Simulation summary

crystal & functional & remark & adsorption energy relative to the gas-phase atom after incorporation into or restructuring of the surface [eV] \\
\hline
single Mo adatom on the Cu(111) surface alloy with 25 at.% Bi in the outermost layer & r²SCAN+rVV10 & this method missed its lab check on metal adatoms; functionals disagree on its spin; the added element's arrangement is assumed; one such structure, met by chance & -4.277 \\